Calculated properties

Heusler TiCo2Al (Fm-3m), +2.4% biaxial strain in the (001) plane
functional: r²SCAN
theoretical energy band gap: 0.00 eV

tetragonal Sb2O2Se (I4/mmm)
functional: HSE06
theoretical energy band gap: 0.60 eV